DFT results

crystal  symmetry  system  method  result
CdGe2O5  P-1  -  r²SCAN+rVV10  volume 11.1 Å³/atom
Y₂GeS  #166  -  G₀W₀@r²SCAN  lifetime of electrons at 2 eV by G0W0 8.8 fs; inelastic mean free path of electrons at 2 eV by G0W0 6.4 nm; inelastic mean free path of electrons at 5 eV by G0W0 1.0 nm; lifetime of holes at 2 eV by G0W0 2.3 fs; inelastic mean free path of holes at 2 eV by G0W0 0.6 nm
SrEr2O4  Pnma  -  Boltzmann equation in r²SCAN  share of the lattice thermal conductivity that is tunnelling between modes at 300 K by the Boltzmann equation in r2SCAN 7.33 %; ratio of the best direction's lattice thermal conductivity to the worst's at 300 K by the Boltzmann equation in r2SCAN 2.65; lattice thermal conductivity in its worst direction at 300 K by the Boltzmann equation in r2SCAN 3.50 W/(m K); mean width of the phonons, as a share of their frequency, at 300 K by the Boltzmann equation in r2SCAN 2.30 %; mean lattice thermal conductivity in r2SCAN at 300 K 5.5 W/(m K)
Ba10Ge7O3  P-6m2  -  r²SCAN+rVV10  density 5.30 g/cm³; energy above competing phases 52 meV/atom; cohesive energy 4.28 eV/atom; states at Fermi level 0.36 per eV per atom
Ag₂CuSbS₄  #82  temperature: 300  r2SCAN meta-GGA  lattice thermal conductivity in its best direction at 300 K by the Boltzmann equation in r2SCAN 0.61 W/(m K); mean lattice thermal conductivity with one isotope of each element at 300 K by the Boltzmann equation in r2SCAN 0.59 W/(m K); share of the heat-carrying phonons' scattering that is by four-phonon collisions at 300 K by the Boltzmann equation in r2SCAN 36.0 %; free path beyond which half of the heat is carried at 300 K by the Boltzmann equation in r2SCAN 9.4 nm; lattice thermal conductivity along a at 300 K by the Boltzmann equation in r2SCAN 0.61 W/(m K); lattice thermal conductivity along b at 300 K by the Boltzmann equation in r2SCAN 0.61 W/(m K)
clinokurchatovite (CaMgB₂O₅)  -  gap: HSE06, wavelength: 589, thickness: 500  r2SCAN meta-GGA  computed Kane energy of the transition across the least direct gap 0.33 eV
PrPd₂Sn₄(100)  #63  -  r²SCAN+rVV10  surface energy 1.08 J/m2
Ga₂Sn₂Se₅  #33  -  r2SCAN meta-GGA  density 5.17 g/cm³; energy above competing phases -3 meV/atom; cohesive energy 3.36 eV/atom
lithium orthogermanate  #63  -  r2SCAN meta-GGA  share of the positive part of the expansion at 300 K that modes with a negative Grüneisen parameter cancel, by r2SCAN 0.00 %; mean linear thermal expansion at 300 K in the full quasi-harmonic approximation by r2SCAN 15.3 10⁻⁶/K; product of Young's modulus and the square of r2SCAN's mean linear expansion at 300 K 28.3 J/(m³ K²)
MgZnTeSe  #160  -  AMSET without the carriers' screening of phonons (r²SCAN's bands fitted to HSE06's, with spin-orbit coupling)  share of polar phonons in the pure crystal's scattering of electrons at 900 K 95 %; ratio of the best axis's peak power factor with electrons at 900 K by AMSET to the worst axis's at that doping 1.3; peak power factor with electrons at 900 K by AMSET along the best axis 6.7 μW/(cm K²); conductivity with 10¹⁹ electrons per cm³ at 900 K by AMSET 87 S/cm; mobility with 10¹⁹ electrons per cm³ at 900 K by AMSET 54 cm²/(V s)
HfTi2  P6/mmm  -  r2SCAN meta-GGA  density 7.93 g/cm³; energy above competing phases -17 meV/atom; cohesive energy 5.26 eV/atom; states at Fermi level 0.57 per eV per atom
Ca5Ga6O14  Cmc21  -  an optimally tuned hybrid (PBE-based)  tuned share of exact exchange at short range 28.8 %; spread of the Wannier function that it's tuned on 1.08 Å²
inverse spinel magnesium orthostannate(110)  #74  -  r²SCAN+rVV10  ionization potential 6.04 eV
PdGa₂  #225  -  r2SCAN meta-GGA  shear modulus 18 GPa; Young's modulus 52 GPa
Y₂Ni₃Si₅  #72  -  r2SCAN meta-GGA  resistivity at 300 K 23.2 μΩ cm
Y4CoCu3  Pm  -  r2SCAN meta-GGA  largest atomic moment 1.25 μB; magnetisation 0.00 T; size of the spin polarisation at Fermi level 0.00 %; lead of parallel spins over the best other order -20 meV per magnetic atom